| formula | space group | system | functional | remark | result |
|---|---|---|---|---|---|
| near-interface Si vacancy at SiO2 on Si(001) (model 3) | - | 8.8 Å from interface 2 into the Si, bonded to 4 Si atoms | HSE06 | one site in one model; this method missed its lab check | vertical charge transition level above the Si VBM (charge +1 → 0) 0.31 eV; reorganisation energy released in charge state 0 after vertical charge transition from +1 0.30 eV; ΔQ between the relaxed geometries of charge states +1 and 0 6.4 amu^½ Å |
| TiO2:Mg,Ta (rutile, 4 Mg_Ti + 8 Ta_Ti in 12 f.u.) | - | most stable ordering identified (P42/mnm), optimized at zero stress | r²SCAN+rVV10 | not checked against measurements | effective coordination number of Mg 6; greatest distance of any Mg atom from its ideal site 0.00 Å; greatest distance of any O atom from its ideal site 0.09 Å |
| Al-doped rutile TiO2 with 2 Al replacing Ti and 1 O vacancy per 16 formula units | - | lowest-energy configuration found, (110) film coherently strained to MoO2, space group C2 | HSE06 on r²SCAN+rVV10 geometries | not checked against measurements; the rutile cell can't hold a distortion that may lower it; for one orientation of the dopants | theoretical E_g 3.6 eV |
| Si32P4O74 model of phosphosilicate glass with one phosphorus atom per eight silicon atoms | - | one Ne atom, bottleneck geometry for a single cell: centre to nearest atom of the empty glass 2.15 Å, ring composition 9 Si, 1 P and 10 O, shortest guest–glass separation Ne···O 2.46 Å | transition-state theory on r²SCAN+rVV10 | not checked against measurements; the glass is a bond-switching model; uncertain by an order of magnitude or more; a real film may be far more permeable | log10 P at 25 °C for that cell (dilute-gas permeability P in mol/(m·s·Pa)) -18.4; log10 P at 200 °C for that cell (dilute-gas permeability P in mol/(m·s·Pa)) -16.6; log10 P at 400 °C for that cell (dilute-gas permeability P in mol/(m·s·Pa)) -15.7; log10 P at 900 °C for that cell (dilute-gas permeability P in mol/(m·s·Pa)) -14.8 |
| amorphous In-Ga-Zn oxide (In:Ga:Zn = 1:3:2) | - | Ga atom (neighbours O at 1.87, 1.87, 1.92, 2.02 and 2.21 Å; nearest metal Zn at 2.91 Å; 2.2 Å from the defect) at interstitial H (charge 0; as H on metal; nearest metals Zn at 1.9 Å, In at 2.2 Å, Ga at 2.2 Å, Ga at 3.1 Å and Ga at 3.3 Å) | LAK on r²SCAN geometries | a learned potential made the glass; the structure isn't a minimum in HSE06; the isotropic part lacks core polarization; this form is never the stable one in HSE06 | ⁶⁹Ga isotropic hyperfine coupling constant -118 MHz; gallium-69 principal hyperfine value of least magnitude -115 MHz; principal ⁶⁹Ga HFCC (middle in magnitude) -117 MHz; ⁶⁹Ga hyperfine principal value (largest in magnitude) -121 MHz |
| reactant complex of the gas-phase reaction Hf(CH3O)3Cp + cyclo[OSiH2OSiH2OSiH2] → Hf(OSiH2OSiH2OSiH2(cyclo[CHCHCHCHCH]))(CH3O)3 | - | singlet; second reactant: a molecular model of a siloxane ring of three Si; surface modeled: silica | ωB97X-D3(BJ) | - | Si-C bond distance (bond that forms during the reaction) 3.85 Å; Mayer bond order for the silicon–carbon bond established in the course of the reaction 0.00 |
| adsorbate-free GaN(11-20) | - | reaction AlCl3(g) → AlCl2* + Cl* (dissociative adsorption; AlCl2 goes to the N atom and Cl to the Ga atom) at two bonded surface atoms (bare Ga and bare N), A_cell = 1.14 nm² | RPBE//r²SCAN+rVV10 | not checked against measurements | E(pre-reaction complex) − E(surface) − E(gas-phase reactant) -1.88 eV; product energy relative to the isolated reactants -0.46 eV |
| F⁻ + SnF(OH)⁺ ion-pair channel of gas-phase SnF2(OH) under electron impact | - | - | B2GP-PLYP-D3(BJ)//ωB97X-D3(BJ) | not checked against measurements | reaction threshold energy from thermochemistry at 0 K 9.53 eV |
| the gas-phase ion-pair formation e⁻ + GeCl(OEt) → GeCl⁻ + OEt⁺ (rearranged) + e⁻ | - | - | ωB97M-V//ωB97X-D3(BJ) | not checked against measurements | reaction threshold energy from thermochemistry at 0 K 8.92 eV |
| non-crystalline In–Ga–Zn oxide with [In]:[Ga]:[Zn] = 2:1:1 | - | O atom (bonded to 1 In, 1 Ga and 1 Zn at 1.83 to 2.17 Å), pristine, quenched model 7 | HSE06 on r²SCAN geometries | such values missed their lab check; a learned potential made the glass | ¹⁷O C_Q 5.29 MHz |
| hole-induced peroxide defect (self-trapped holes, net charge +2) in underdense amorphous InGaZnO4 (4.75 g/cm³) | - | on atoms within a few Å of an O site at the top of the valence band, originally bonded to Ga at 1.85 Å, Zn at 1.99 Å, In at 2.07 Å, Fermi level at the conduction band minimum, against the perfect film | HSE06 (relaxed in HSE06) | a learned potential made the glass; not checked against measurements, and a related check on crystals missed; one site in one model | formation energy in charge state +2 3.81 eV |
| HfSiO4 | I4_1/amd | V_O center, charge -3, spin 1/2, about Cs symmetry, nucleus: Hf with 6 O at 2.20 to 2.74 Å, 1 Si at 2.53 Å and 1 Hf at 3.06 Å, with the most spin | PBEsol on HSE06 geometries | hardly checked against measurements for such a metal; the state is in doubt; the orbital term is left out, and may be large; the isotropic part lacks core polarization | isotropic component of the ¹⁷⁷Hf hyperfine tensor -23.2 MHz; axial part (A∥ − A_iso)/2 of the ¹⁷⁷Hf hyperfine tensor 9.96 MHz |